DFT results

- Li2MgSnSe3S (Pc): DFT-PBEsol volume 24.7 Å³ per atom